Computed values

SiO2 on Si(001) (model 3), Si atom (bonded to 1 H at 1.50 Å and 4 O at 1.68 to 1.76 Å; bonded to the added H; 3.2 Å into the amorphous SiO2 from the interface) at interstitial H (charge -1; 4.5 Å into the amorphous SiO2 from the interface) in a stack
functional: PBEsol ΔSCF on HSE06 geometries
remark: atoms' shifts narrowly missed their lab check; one small model of the interface; the frozen core made Si's shifts 12% too large in test molecules
XPS binding-energy shift of Si 2p from the same atom's defect-free value: -2.01 eV
ΔE_B^initial(Si 2p) vs. the same atom without the defect: -1.77 eV
screening part of the defect-induced Si 2p core-level shift (same atom, with vs. without the defect): -0.24 eV